First-principles data

YSc2P3 [P4/mmm]
functional: PET-MAD-S 1.6 (machine-learned potential)
bulk modulus: 91 GPa

La₂MoN₂O₂ [P6̄m2], at 2.5 GPa
functional: CHGNet 0.3.0 (machine-learned potential)
volume: 15.6 Å³/atom